{"formula": "a-SiO2 slab with 4.1 surface OH per nm²", "case": "reaction O-H* + Ru(tmm)(CO)3 → O-Ru(CO)3(tmm·H)* (Ru(tmm)(CO)3 = tricarbonyl(trimethylenemethane)ruthenium) at a full inhibitor layer of (tert-butyl)(dimethylamino)dimethylsilane (bound by SiMe2(tBu)(NMe2) + H* → SiC6H15* + C2H7N; 2.1 per nm²), less one molecule per cell,, surface cell area 1.45 nm², p = 10 Pa", "xc": "transition-state theory on rev-vdW-DF2//r2SCAN+rVV10", "remark": "not checked against measurements; from a constrained structure, not a true saddle; one patch of a glass that a learned potential made; the slab has a lower form; with estimated vibrations", "Arrhenius activation energy of the surface reaction starting from the adsorbed state at 250 °C [eV]": 1.14, "base-10 logarithm of the unimolecular rate constant from the adsorbed state in s⁻¹ at 250 °C": 0.9, "log10 k_r (reverse reaction, k_r in s⁻¹) at 250 °C": 4.9, "log10(forward TOF / s⁻¹) at 250 °C, without the back reaction": -8.2}